{"compound": "YPS (Y₂Si₂O₇)", "space_group": "#11", "system": "+2% biaxial strain in the (001) plane, other dimensions held", "method": "PBEsol", "remark": "doubtful", "hole effective mass (harmonic mean over directions) [m_0]": 4.917}
{"compound": "pyrochlore-type indium pyrosilicate", "system": "at 10 GPa", "method": "PBEsol", "hole effective mass (harmonic mean over directions) [m_0]": 1.552}